Calculated properties

Crystal & Space group & Method & Result \\
\hline
La2MgTiO6 & P21/c & r2SCAN meta-GGA & rms displacement along one axis (La, 0 K) 3.4 pm; rms displacement along one axis (La, 300 K) 7.3 pm \\
monoclinic ZnAs$_{2}$ & - & r2SCAN meta-GGA & rms displacement along one axis (Zn, 0 K) 4.7 pm; rms displacement along one axis (Zn, 300 K) 10.4 pm; rms displacement along one axis (As, 0 K) 4.1 pm; rms displacement along one axis (As, 300 K) 9.1 pm \\
AgCu$_{2}$PS$_{4}$ & Pmn2$_{1}$, No. 31 & r2SCAN meta-GGA & rms displacement along one axis (P, 0 K) 4.6 pm; rms displacement along one axis (P, 300 K) 8.3 pm; rms displacement along one axis (S, 0 K) 5.1 pm; rms displacement along one axis (S, 300 K) 9.9 pm; rms displacement along one axis (Cu, 0 K) 5.4 pm; rms displacement along one axis (Cu, 300 K) 12.7 pm \\
monoclinic InSe & - & r2SCAN meta-GGA & rms displacement along one axis (Se, 0 K) 4.5 pm; rms displacement along one axis (Se, 300 K) 11.7 pm; rms displacement along one axis (In, 0 K) 4.4 pm; rms displacement along one axis (In, 300 K) 12.6 pm \\